(11-20) Rh2Ru surface in P-3m1, 6.7 Å film by MS-PBEl (remark: doubtful: it includes the strain energy of another functional's geometry) => surface energy 2.83 J/m2
(11-20) PbHf2C MAX phase surface, 8.3 Å film by HSE12s (remark: doubtful: it includes the strain energy of another functional's geometry) => surface energy 2.01 J/m2